{"formula": "4H-SiC", "sg": "#186", "case": "Al_Si–Si_C center, on the quasi-cubic site of C and the quasi-cubic site of Si, net spin 1 μB at charge 0 and 0 μB at charge -1", "xc": "HISS", "remark": "the pair isn't bound at some charges; from an extrapolated curve; such barriers missed their lab check, and real ones can be far lower", "classical hole-capture energy barrier from the crossing of the configuration-coordinate curves, initial charge -1 [eV]": 1.19}
{"formula": "diamond cubic Si", "sg": "#227", "case": "Au_Si–C_i center, total spin moment of 2 μB in the +1 charge state and 1 μB in the 0 charge state", "xc": "HSE06", "remark": "the same atoms are lower as another defect; the spin is unsure; from an extrapolated curve; such barriers missed their lab check, and real ones can be far lower", "classical hole-capture energy barrier from the crossing of the configuration-coordinate curves, initial charge 0 [eV]": 0.00}
{"formula": "β-Ga2O3", "sg": "#12", "case": "C_O–v_O center, first O site 3-coordinate by Ga, mean 1.91 Å, second O site 4-coordinate by Ga, mean 2.01 Å, spin-only moments 0 μB (charge +2) and 1 μB (charge +1), charge +2 in a higher-lying local minimum", "xc": "r2SCAN", "remark": "one charge is never the lowest (negative U); such barriers missed their lab check, and real ones can be far lower", "classical thermal barrier for electron capture from the 1D configuration-coordinate model, starting charge state +2 [eV]": 0.47, "Marcus barrier for electron capture in charge state +2 [eV]": 0.49}
{"formula": "rutile (TiO2)", "case": "Os_Ti, total spin moment of 2 μB in the +2 charge state and 3 μB in the +1 charge state", "xc": "DD-r2SCAN", "remark": "depends on the cell's size; such barriers missed their lab check, and real ones can be far lower", "classical thermal barrier for electron capture from the 1D configuration-coordinate model, starting charge state +2 [eV]": 0.54, "Marcus barrier for electron capture in charge state +2 [eV]": 0.60}
{"formula": "wurtzite GaN", "case": "Ca_Ga–S_N center, total spin moment of 1 μB in the +1 charge state and 0 μB in the 0 charge state", "xc": "DD-r2SCAN", "remark": "the carrier changes its orbital on the way; such barriers missed their lab check, and real ones can be far lower", "classical thermal barrier for electron capture from the 1D configuration-coordinate model, starting charge state +1 [eV]": 2.16, "nonradiative hole capture barrier in the Marcus approximation, charge state 0 before capture [eV]": 0.00}
{"formula": "ZB GaAs", "case": "Sb_Ga, total spin moment of 1 μB in the +1 charge state and 0 μB in the 0 charge state", "xc": "HSE06", "remark": "such barriers missed their lab check, and real ones can be far lower", "classical thermal barrier for electron capture from the 1D configuration-coordinate model, starting charge state +1 [eV]": 0.03, "Marcus barrier for electron capture in charge state +1 [eV]": 0.01, "classical hole-capture energy barrier from the crossing of the configuration-coordinate curves, initial charge 0 [eV]": 1.19, "nonradiative hole capture barrier in the Marcus approximation, charge state 0 before capture [eV]": 1.39}
{"formula": "α-quartz SiO2", "case": "C_Si–H_i center, M_tot = 0 μ_B at q = +1, M_tot = 1 μ_B at q = 0, metastable state at q = +1", "xc": "HISS", "remark": "it has rearranged away from the named sites; one charge is never the lowest (negative U); one vibration describes it poorly; such barriers missed their lab check, and real ones can be far lower", "classical hole-capture energy barrier from the crossing of the configuration-coordinate curves, initial charge 0 [eV]": 1.39, "nonradiative hole capture barrier in the Marcus approximation, charge state 0 before capture [eV]": 0.95}
{"formula": "c-In2O3", "case": "Hg_In, In site in a shell of 6 O, mean radius 2.19 Å, charge states 0 and -1 with net moments of 1 μB and 0 μB respectively", "xc": "DD-r2SCAN", "remark": "such barriers missed their lab check, and real ones can be far lower", "classical thermal barrier for electron capture from the 1D configuration-coordinate model, starting charge state 0 [eV]": 0.09, "Marcus barrier for electron capture in charge state 0 [eV]": 0.13}
{"formula": "ordered Hf0.5Zr0.5O2", "sg": "#7", "case": "W_Hf–H_i center, total spin moment of 0 μB in the +3 charge state and 1 μB in the +2 charge state", "xc": "r2SCAN", "remark": "the pair isn't bound at some charges; the host also self-traps holes; such barriers missed their lab check, and real ones can be far lower", "classical hole-capture energy barrier from the crossing of the configuration-coordinate curves, initial charge +2 [eV]": 0.63, "nonradiative hole capture barrier in the Marcus approximation, charge state +2 before capture [eV]": 0.56}
{"formula": "zinc-blende GaP", "sg": "F-43m", "case": "Sb on Ga's site, net spin 0 μB at charge +2 and 1 μB at charge +1", "xc": "DD-r2SCAN", "remark": "from an extrapolated curve; such barriers missed their lab check, and real ones can be far lower", "classical thermal barrier for electron capture from the 1D configuration-coordinate model, starting charge state +2 [eV]": 2.00}
{"formula": "baddeleyite-type HfO2", "case": "Sn_Hf–Li_i center, M_tot = 1 μ_B at q = 0, M_tot = 0 μ_B at q = -1, metastable state at q = 0", "xc": "HSE06", "remark": "one charge is never the lowest (negative U); such barriers missed their lab check, and real ones can be far lower", "classical thermal barrier for electron capture from the 1D configuration-coordinate model, starting charge state 0 [eV]": 0.09, "Marcus barrier for electron capture in charge state 0 [eV]": 0.07}
{"formula": "α-Al2O3", "case": "Li_Al, total spin moment of 2 μB in the +2 charge state and 1 μB in the +1 charge state", "xc": "HISS", "remark": "such barriers missed their lab check, and real ones can be far lower", "classical hole-capture energy barrier from the crossing of the configuration-coordinate curves, initial charge +1 [eV]": 0.11}
{"formula": "2H-AlN", "case": "Ta_Al, total spin moment of 0 μB in the +2 charge state and 1 μB in the +1 charge state", "xc": "HSE06", "remark": "from an extrapolated curve; such barriers missed their lab check, and real ones can be far lower", "classical thermal barrier for electron capture from the 1D configuration-coordinate model, starting charge state +2 [eV]": 0.80}
{"formula": "m-ZrO2", "case": "Ni_Zr, total spin moment of 2 μB in the 0 charge state and 1 μB in the -1 charge state", "xc": "HISS", "remark": "the same atoms are lower as another defect; a lower electronic state was found; the host also self-traps holes; from an extrapolated curve; such barriers missed their lab check, and real ones can be far lower", "classical hole-capture energy barrier from the crossing of the configuration-coordinate curves, initial charge -1 [eV]": 0.00}
{"formula": "wurtzite ZnO", "sg": "#186", "case": "Si_Zn–v_O center, total spin moment of 1 μB in the +3 charge state and 0 μB in the +2 charge state", "xc": "DD-r2SCAN", "remark": "one charge is never the lowest (negative U); the pair isn't bound at some charges; from an extrapolated curve; such barriers missed their lab check, and real ones can be far lower", "classical thermal barrier for electron capture from the 1D configuration-coordinate model, starting charge state +3 [eV]": 0.14}